Crystal; Space group; Theory; Minimum waveguide pitch (two guides, λ = 633 nm) [nm]
LaN4Nb2O2Y; #26; MPB, on r²SCAN with the gap of HSE06; 497